Crystal & Space group & System & Functional & Remark & Result \\
\hline
Cl on O's site in amorphous In-Ga-Zn oxide (In:Ga:Zn = 1:4:1) & - & charge +1, as a chloride ion, with Cl bonded to Ga at 2.25 Å, Ga at 2.64 Å, In at 2.89 Å & r2SCAN & a learned potential made the glass & highest harmonic frequency from a partial Hessian of the defect atoms only 279 cm⁻¹; atoms-in-molecules (AIM) charge on that chlorine atom -0.63 e \\
B–N bond cleavage in adsorbed BN on Rh(111), leaving B* and N* & - & - & rev-vdW-DF2 & this method missed its lab check & reaction barrier measured from the adsorbed reactant 1.15 eV \\
an O vacancy with added H near the interface of amorphous HfO2 on amorphous In3GaZn2O8 & - & 0.5 Å into the amorphous In3GaZn2O8 from interface 1 & r2SCAN & one site in one model; shallow levels aren't counted; the passivant doesn't stay bonded at the defect & most stable defect charge state with the Fermi energy at the amorphous In$_3$GaZn$_2$O$_8$ valence-band edge 3 e; stable defect charge for the Fermi level at the bottom of the conduction band of amorphous In$_3$GaZn$_2$O$_8$ 1 e \\
extra gallium atom in porous organosilicate glass (SiCOH) with a 2:3 methyl-to-Si ratio & - & charge +1, Fermi level at mid-gap, mean over cells' lowest sites & r2SCAN & not checked against measurements; the glass is a bond-switching model & insertion energy relative to bulk Ga 1.50 eV; dissolution energy with respect to a free Ga atom -1.34 eV \\
hydroxylated α-Al$_2$O$_3$(0001) termination with 15.3 μ-OH/nm² & - & C atom (in C2H6AlO3; bonded to 2 H, O and Al) of the adsorbed product of the step O-AlMe2* + O3 → O-AlMe(CH2-OOOH)* (earlier: AlMe3 monomer binds at O-H and loses Me as CH4), coverage 0.73 per nm² & r2SCAN ΔSCF on r2SCAN+rVV10 geometries & not checked against measurements; the product may have lower forms & C 1s XPS chemical shift vs. gas-phase Al(CH3)3 (its C bonded to 3 H and Al) -0.60 eV; C 1s core-level shift in the initial-state approximation, referenced to C bonded to 3 H and Al in gaseous Al(CH3)3 0.40 eV; final-state (screening) part of the C 1s shift (relative to C bonded to 3 H and Al in gaseous AlMe3) -1.00 eV \\
Ti(C$_6$H$_6$) on the Si-terminated C49-TiSi$_2$(021) surface (a < c < b) & - & - & RPBE//rev-vdW-DF2 & the same calculation in rev-vdW-DF2 missed its lab check & formation energy (reference species: Ti(s), CH$_4$(g), H$_2$(g)) 5.41 eV \\
gas-phase dissociation AlMe(OMe) → AlMe + OCH3 & - & - & r2SCAN-D4//ωB97X-D3(BJ) & not checked against measurements & bond dissociation energy D_0 3.48 eV \\
hydroxyl-terminated monoclinic HfO$_2$ ($\bar{1}$11) (terminal OH: 2.3 nm⁻², bridging OH: 2.3 nm⁻², H$_2$O: 2.3 nm⁻²) & - & surface O atom (bonded to H and 2 Hf; donating an H bond to O; 1.0 Å below the surface's top heavy atom; one of 3 alike) & r2SCAN+rVV10 & - & O-H bond distance 0.97 Å; minimum O–Hf bond length 2.16 Å; d$_{max}$(O–Hf) 2.22 Å; H···acceptor distance of the hydrogen bond donated to O 2.19 Å \\
an isolated pair of neutral Zr and Os atoms & - & lowest electronic state found, relative to the separate atoms & scalar-relativistic LDA & not checked against measurements & interaction energy ΔE$_{int}$ at 0.8 Å 619.5 eV; interaction energy ΔE$_{int}$ at 0.9 Å 366.5 eV; interaction energy ΔE$_{int}$ at 1 Å 217.2 eV \\
pristine (100) facet of Cu & - & ordered monolayer of the thiol C12H10S (R-SH → RS* + ½ H2, R = biphenyl-4-yl), 5.26 molecules per nm², 2 per cell & r2SCAN+rVV10 on rev-vdW-DF2 geometries & this kind of calculation missed its lab check; without the metal adatoms that real thiolates bind; such changes were mostly too negative & ΔWF upon coating -1.67 eV \\
low-density amorphous InGaZnO$_4$ (4.75 g/cm³) & - & O atom (neighbours Ga at 1.86 Å (which has 4 O), Ga at 1.87 Å (3 O), Ga at 1.94 Å (4 O); 3.0 Å from the defect) at an O vacancy holding two H (charge +1; as H2; the missing O was bonded to 1 Ga and 2 Zn; nearest metals Ga at 1.8 Å, Zn at 2.6 Å, Zn at 2.8 Å, In at 3.1 Å and Ga at 3.7 Å) & LAK on r2SCAN geometries & a learned potential made the glass; the structure isn't a minimum in HSE06; this form is never the stable one in HSE06 & s-like net spin within the atom's PAW radius 0.005 electrons; atomic p spin population (PAW sphere) 0.059 electrons \\
Si$_3$N$_4$ & P6$_3$/m & β-Si3N4-type structure, in tension along [2-1-10], other stresses relaxed & r2SCAN & - & Young's modulus E in the linear elastic regime 345 GPa \\
fluorite-type PtAl$_2$ & Fm$\bar{3}$m & - & RPBE & not checked against measurements & total Fermi surface area, summed over both spins 36.3 Å⁻²; mean Fermi velocity v$_F$ 10.6 ×10⁵ m/s; density of states at the Fermi level 0.403 states/(eV atom) \\
(10$\bar{1}$0) facet of LaCl$_3$ & - & reaction La(hfac)2* + Cl* → La vacancy + LaCl(hfac)2(g) at a top La atom (originally bonded to 8 Cl), 1.96 nm² cell & ωB97M-V//r2SCAN+rVV10 & not checked against measurements & E$_{des}$(etch product) 4.90 eV \\
amorphous SiO$_2$ with 4.1 OH/nm² & - & band of the Si-O stretch of OH bonded to Si (mixed with the bend of OH bonded to Si; motion of the slab's own bonds; the higher in wavenumber of 2 such; one mode per cell) at the reacting site after the step O-H* + SiH3(NiPr2) → O-SiH3* + HNiPr2, 1.5 nm² cell & r2SCAN+rVV10 & not checked against measurements; one small patch, and a learned potential made the glass; the product may have lower forms & integrated IR absorption intensity per cell, polarised along the surface normal 0.6 km/mol \\
Si(100)-(2×1), with one Cl on each dimer atom & - & etch step (*Si)2(*SiCl)Si• + CF4(g) → (*Si)2(*SiCl)SiF + CF3(g) (the dangling bond taking F from CF4), 1.18 nm² cell & RPBE//r2SCAN+rVV10 & r2SCAN+rVV10 missed its lab check on barriers; semilocal DFT tends to lower or remove radicals' barriers & energy barrier from the adsorbed reactants to the transition state 1.10 eV; saddle-point energy relative to the separated-reactant asymptote 1.17 eV; reverse barrier from the adsorbed products 1.28 eV; overall energy barrier (largest increase from any state to a subsequent one, including desorption) 1.17 eV \\
Ga-Zn-O in the amorphous phase (Ga:Zn at. ratio 1:5) & - & O atom (bonded to 3 Zn; 3.05 Å from the defect) at an O vacancy (charge 0; the missing O was bonded to 4 Zn; nearest metals Zn at 1.5 Å, Zn at 1.7 Å, Zn at 2.0 Å, Zn at 2.1 Å and Zn at 2.8 Å) & r2SCAN & not checked against measurements; a learned potential made the glass; with the core hole its sign may differ & initial-state O 1s core-level binding energy shift relative to the O average in the defect-free film -0.19 eV; ΔE$_B$(O 1s, initial state) with respect to the same site in the defect-free cell 0.03 eV \\
H$_2$S + O⁺ + 2e⁻ channel in the electron ionization of gas-phase S(O)H$_2$ & - & - & ωB97M-V//ωB97X-D3(BJ) & not checked against measurements; unsure, as CCSD(T) disagrees & thermochemical threshold at 0 K 16.53 eV \\
gas-phase dissociative ionization e⁻ + Ni(EtCp)(OH) → Ni(OH) + EtCp⁺ + 2 e⁻ & - & - & PBE0-D3(BJ)//ωB97X-D3(BJ) & not checked against measurements; a ground state's spin is unsure & thermochemical threshold at 0 K 11.25 eV \\
reaction of SiH$_2$I$_2$ with CH$_3$OH to form SiH$_2$IOCH$_3$ and HI in the gas phase & - & - & PBE0-D3(BJ)//ωB97X-D3(BJ) & the same calculation in ωB97M-V missed its lab check on activation energies; a lower saddle may exist & enthalpic barrier at 298 K from infinitely separated reactants along the singlet reaction path 43.2 kJ/mol \\
nonpolar o-phase (Pbcn) Hf$_{0.5}$Zr$_{0.5}$O$_2$ (010) film with 6 layers of metal ions and vacuum on both sides & - & indexed on a 4.9 × 5.7 × 5.2 Å cell, Hf and Zr in alternate planes, bare & r2SCAN+rVV10 & not checked against measurements & average bond length d$_{avg}$ of O coordinated to 2 metal atoms at the surface with higher E$_{vac}$ 2.02 Å; mean net atomic charge from Bader analysis for oxygen bonded to 2 cations at the surface with the higher vacuum energy level -1.28 e; average bond length d$_{avg}$ of O coordinated to 3 metal atoms at the surface with higher E$_{vac}$ 2.09 Å; mean net atomic charge from Bader analysis for oxygen bonded to 3 cations at the surface with the higher vacuum energy level -1.32 e \\
pristine aluminum (111) substrate & - & reacted ZnEt2 (split into C2H5Zn (on Al) and C2H5 (on Al)), coverage 0.91 per nm² & r2SCAN on r2SCAN+rVV10 geometries & other products may be lower & work function Φ of the adsorbate/substrate system 4.20 eV \\
dissociation of adsorbed MoOF into adsorbed MoO and F on Mo(111) & - & - & r2SCAN+rVV10//rev-vdW-DF2 & the same calculation in rev-vdW-DF2 missed its lab check & reaction barrier measured from the adsorbed reactant 0.53 eV \\
ferroelectric LiNbO$_3$ & - & substitutional B on the O site & r2SCAN with HSE06 band edges & a further charge may be stable & highest stable charge q 5 e; lowest stable net charge -3 e \\
interstitial Ir in a-SiCN:H with 39 at.% H & - & charge +2, Fermi level at mid-gap, mean over cells' lowest sites & DD-PBE0 on r2SCAN geometries & not checked against measurements; the glass is a bond-switching model; the glass settled further in some cells & dissolution energy with respect to a free Ir atom -2.07 eV \\
GaN & - & substitutional Li on the Ga site, charge -2, no free-carrier scattering, 1e20 defects/cm³, averaged over directions & PBEsol (partly with r2SCAN force constants) + T-matrix and Boltzmann transport & the same calculation in r2SCAN missed its lab check on dopants that give free carriers; the defect's scattering is probably a little low & phonon thermal conductivity k$_{ph}$ at 300 K for a Casimir length of 20 nm 15.8 W/(m K); phonon thermal conductivity k$_{ph}$ at 300 K for a Casimir length of 100 nm 35.0 W/(m K); phonon thermal conductivity k$_{ph}$ at 300 K for a Casimir length of 1000 nm 70.0 W/(m K) \\
ferroelectric o-phase (Pca21) ZrO$_2$ (001) layer between two grounded N-terminated MoN (0001) contacts & - & 8 cation planes thick, NiAs-type MoN strained to fit the film, abrupt single-domain model, polarization counted from cubic fluorite, planes counted from the interface that the polarization points away from & r2SCAN+rVV10 & not checked against measurements; the electrode is strained by up to 7.6%; an electrode reconstructed & layer-resolved density of states at E$_F$ for cation layer 7 0.0017 per eV per cation; layer-resolved density of states at E$_F$ for cation layer 8 0.021 per eV per cation \\
4H-SiC & - & complex formed by an O interstitial defect and a N interstitial defect, 4H polytype, charge 0, spin 1/2, about Cs symmetry, nucleus: Si with 1 O at 1.81 Å, 1 N at 1.83 Å and 3 C at 1.88 to 1.92 Å, 1.83 Å from the atom with the most spin & DD-PBE0 on HSE06 geometries & this charge is never the stable one; the isotropic part lacks core polarization & isotropic ²⁹Si hyperfine parameter A$_{iso}$ 18.3 MHz; ²⁹Si anisotropic HFCC A$_{aniso}$ (A∥ = A$_{iso}$ + 2A_aniso) 0.70 MHz \\
a free-standing (100) film of 6 cation layers cut from rutile (P42/mnm) TiO2 & - & 2×2 cell, with 3 × (O replaced by 2 F) on each face per 54 Å² cell & one-shot HSE06 on r2SCAN+rVV10 orbitals and geometries & this method missed its lab check; the k-mesh can miss a band edge & ionization energy from the bulk VBM averaged over both surfaces 9.14 eV \\
t-phase ZrO$_2$ (space group P42/nmc) with 6.25 cation% Y and 6.25 cation% Nb & - & clamped to the polar phase's (001) plane at 0% biaxial strain, in its own lowest orientation, one quasi-random Zr28Y2Nb2O64 cell & r2SCAN+rVV10 & - & average Born effective charge of Y 4.03 e; average Born effective charge of Zr 5.44 e; average Born effective charge of Nb 6.13 e; average Born effective charge of O -2.70 e \\
monolayer MoS$_2$ + 2.9 H/nm² adsorbed & - & reaction H(g) → H(surface), 1.40 nm² cell & HSE06//r2SCAN+rVV10 & not checked against measurements & mean reaction energy between zero coverage and this coverage -0.69 eV \\
Hf(NEt2)4 adsorbed on Ru(0001), with a quarter layer of O in hcp hollows (2×2) & - & coverage 0.57 per nm², intact & r2SCAN+rVV10 & - & deformation energy of the substrate 0.13 eV; molecular deformation energy on adsorption 1.53 eV; E$_{int}$ between the deformed adsorbate and surface -4.80 eV; nonlocal correlation contribution to the adsorption energy (dispersion) -1.66 eV \\